{"formula": "Pb3Sn2SeTe4 (100)", "sg": "I4/mmm", "case": "film thickness 6.7 Å", "xc": "r2SCAN", "average nearest-neighbor distance [Å]": 3.014, "film thickness measured between the outermost atomic centers [Å]": 4.544, "shortest interatomic distance [Å]": 2.829}
{"formula": "Bi2S2Se", "sg": "Immm", "case": "(010) surface, 8.3 Å film", "xc": "HSE06", "average nearest-neighbor distance [Å]": 2.748, "film thickness measured between the outermost atomic centers [Å]": 5.422, "shortest interatomic distance [Å]": 2.654}
{"formula": "neptunium (Np)", "sg": "P4/nmm", "case": "(100) facet, film thickness 11.4 Å", "xc": "r2SCAN", "average nearest-neighbor distance [Å]": 2.462, "film thickness measured between the outermost atomic centers [Å]": 9.115, "shortest interatomic distance [Å]": 2.405}
{"formula": "Hf3WC4", "sg": "C2/m", "case": "(010) surface, 4.8 Å film", "xc": "r2SCAN", "average nearest-neighbor distance [Å]": 2.151, "film thickness measured between the outermost atomic centers [Å]": 3.368, "shortest interatomic distance [Å]": 2.027}
{"formula": "FeCo3", "sg": "I4/mmm", "case": "(100) surface, 7.0 Å film", "xc": "PBEsol", "average nearest-neighbor distance [Å]": 2.417, "film thickness measured between the outermost atomic centers [Å]": 5.264, "shortest interatomic distance [Å]": 2.380}
{"formula": "Sc5AuAl4", "sg": "P4/mmm", "case": "(110) surface, 7.1 Å film", "xc": "r2SCAN", "average nearest-neighbor distance [Å]": 2.885, "film thickness measured between the outermost atomic centers [Å]": 5.061, "shortest interatomic distance [Å]": 2.756}
{"formula": "ZrCuSn", "sg": "P63mc", "case": "(11-20) surface, 6.6 Å film", "xc": "r2SCAN", "average nearest-neighbor distance [Å]": 2.685, "film thickness measured between the outermost atomic centers [Å]": 4.799, "shortest interatomic distance [Å]": 2.620}
{"formula": "Au2AgZn (110)", "sg": "P4/mmm", "case": "film thickness 4.2 Å", "xc": "r2SCAN", "average nearest-neighbor distance [Å]": 2.687, "film thickness measured between the outermost atomic centers [Å]": 2.625, "shortest interatomic distance [Å]": 2.636}
{"formula": "In4GaAsSb4 (100)", "sg": "I-4m2", "case": "film thickness 6.7 Å", "xc": "r2SCAN", "average nearest-neighbor distance [Å]": 2.734, "film thickness measured between the outermost atomic centers [Å]": 5.199, "shortest interatomic distance [Å]": 2.643}
{"formula": "HfNbInC", "sg": "P-3m1", "case": "(11-20) surface, 8.1 Å film", "xc": "r2SCAN", "average nearest-neighbor distance [Å]": 2.364, "film thickness measured between the outermost atomic centers [Å]": 6.548, "shortest interatomic distance [Å]": 2.079}
{"formula": "Ti6Bi2N", "case": "(0001) film, about 14 Å thick (on the ordered crystal's own axes), with Sb for the outermost Bi", "xc": "PBEsol", "average nearest-neighbor distance [Å]": 2.248, "geometric thickness (center to center of the outermost atoms) [Å]": 12.15, "shortest interatomic distance between a substituted site and the remainder of the film [Å]": 2.975}
{"formula": "Sn4GeS5Se5", "sg": "Cm", "case": "freestanding sheet, 2L", "xc": "HSE06+D3", "average nearest-neighbor distance [Å]": 2.559, "geometric thickness (center to center of the outermost atoms) [Å]": 9.359, "mean interlayer distance [Å]": 6.245}
{"formula": "Fe3PtNi2", "case": "(110) film, about 7 Å thick (on the ordered crystal's own axes), with W for the outermost Fe", "xc": "PBEsol", "average nearest-neighbor distance [Å]": 2.441, "geometric thickness (center to center of the outermost atoms) [Å]": 5.800, "shortest interatomic distance between a substituted site and the remainder of the film [Å]": 2.477}
{"formula": "Sc2InN3 (010)", "sg": "C2/c", "case": "film thickness 14.4 Å", "xc": "r2SCAN", "average nearest-neighbor distance [Å]": 2.192, "film thickness measured between the outermost atomic centers [Å]": 12.75, "shortest interatomic distance [Å]": 2.114}
{"formula": "TiPd4Ni3Ge4 (001)", "sg": "P-42m", "case": "film thickness 6.4 Å", "xc": "PBEsol", "average nearest-neighbor distance [Å]": 2.492, "film thickness measured between the outermost atomic centers [Å]": 4.005, "shortest interatomic distance [Å]": 2.409}
{"formula": "Ti5CrRh4", "sg": "P4/mmm", "case": "(110) surface, 8.4 Å film", "xc": "r2SCAN", "remark": "doubtful", "average nearest-neighbor distance [Å]": 2.583, "film thickness measured between the outermost atomic centers [Å]": 6.829, "shortest interatomic distance [Å]": 2.468}
{"formula": "BaN6", "sg": "P21/m", "case": "(010) surface, 6.5 Å film", "xc": "HSE06", "average nearest-neighbor distance [Å]": 1.389, "film thickness measured between the outermost atomic centers [Å]": 5.171, "shortest interatomic distance [Å]": 1.149}
{"formula": "NbNiCuAl (110)", "sg": "F-43m", "case": "film thickness 10.6 Å", "xc": "r2SCAN", "average nearest-neighbor distance [Å]": 2.491, "film thickness measured between the outermost atomic centers [Å]": 9.291, "shortest interatomic distance [Å]": 2.390}
{"formula": "PbN3Br (010)", "sg": "Pnma", "case": "film thickness 4.2 Å", "xc": "r2SCAN", "average nearest-neighbor distance [Å]": 1.766, "film thickness measured between the outermost atomic centers [Å]": 3.042, "shortest interatomic distance [Å]": 1.162}
{"formula": "cadmium cyanamide (CdCN2)", "sg": "I-42d", "case": "(110) facet, film thickness 13.8 Å", "xc": "PBEsol", "average nearest-neighbor distance [Å]": 1.454, "film thickness measured between the outermost atomic centers [Å]": 11.66, "shortest interatomic distance [Å]": 1.204}
{"formula": "CoGaGe (100)", "sg": "P4/nmm", "case": "film thickness 5.9 Å", "xc": "PBEsol", "average nearest-neighbor distance [Å]": 2.379, "film thickness measured between the outermost atomic centers [Å]": 4.327, "shortest interatomic distance [Å]": 2.313}
{"formula": "Y3Sc2InN6 (010)", "sg": "Cmmm", "case": "film thickness 7.1 Å", "xc": "HSE06", "average nearest-neighbor distance [Å]": 2.262, "film thickness measured between the outermost atomic centers [Å]": 4.784, "shortest interatomic distance [Å]": 2.165}
{"formula": "HfGa2", "sg": "Cmmm", "case": "(100) surface, 7.9 Å film", "xc": "r2SCAN", "average nearest-neighbor distance [Å]": 2.754, "film thickness measured between the outermost atomic centers [Å]": 6.405, "shortest interatomic distance [Å]": 2.706}
{"formula": "BaYZn2Ge2 (11-20)", "sg": "P-3m1", "case": "film thickness 6.4 Å", "xc": "r2SCAN", "average nearest-neighbor distance [Å]": 2.730, "film thickness measured between the outermost atomic centers [Å]": 4.777, "shortest interatomic distance [Å]": 2.471}
{"formula": "CuAsTe3 (110)", "sg": "Cmc2_1", "case": "film thickness 12.4 Å", "xc": "r2SCAN", "average nearest-neighbor distance [Å]": 2.619, "film thickness measured between the outermost atomic centers [Å]": 11.06, "shortest interatomic distance [Å]": 2.520}
{"formula": "Cu2SiS3", "sg": "Imm2", "case": "(010) surface, 10.8 Å film", "xc": "HSE06", "average nearest-neighbor distance [Å]": 2.160, "film thickness measured between the outermost atomic centers [Å]": 9.161, "shortest interatomic distance [Å]": 2.068}
{"formula": "dichromium carbide (Cr2C)", "sg": "R-3m", "case": "(11-20) facet, film thickness 4.1 Å", "xc": "PBEsol", "average nearest-neighbor distance [Å]": 1.882, "film thickness measured between the outermost atomic centers [Å]": 3.033, "shortest interatomic distance [Å]": 1.854}
{"formula": "CeRh2Ge2 (100)", "sg": "I4/mmm", "case": "film thickness 8.2 Å", "xc": "PBEsol", "average nearest-neighbor distance [Å]": 2.541, "film thickness measured between the outermost atomic centers [Å]": 6.559, "shortest interatomic distance [Å]": 2.392}
{"formula": "Mg2PdGa3 (10-10)", "sg": "P6_3/mmc", "case": "film thickness 9.0 Å", "xc": "r2SCAN", "average nearest-neighbor distance [Å]": 2.709, "film thickness measured between the outermost atomic centers [Å]": 8.068, "shortest interatomic distance [Å]": 2.540}
{"formula": "Ti2CoIn (100)", "sg": "C2/m", "case": "film thickness 12.3 Å", "xc": "r2SCAN", "average nearest-neighbor distance [Å]": 2.436, "film thickness measured between the outermost atomic centers [Å]": 11.56, "shortest interatomic distance [Å]": 2.174}
{"formula": "NbMo4SSe9", "sg": "Cm", "case": "freestanding sheet, thickness 1 layer", "xc": "r2SCAN+D3(BJ)", "average nearest-neighbor distance [Å]": 2.500, "geometric thickness (center to center of the outermost atoms) [Å]": 3.369, "lattice constant a [Å]": 5.770, "b-axis length [Å]": 16.64}
{"formula": "PdCuGa", "case": "(100)-cut slab, ~8 Å thick, outermost Cu replaced by Ag", "xc": "PBEsol", "average nearest-neighbor distance [Å]": 2.563, "geometric thickness (center to center of the outermost atoms) [Å]": 7.058, "shortest interatomic distance between a substituted site and the remainder of the film [Å]": 2.686}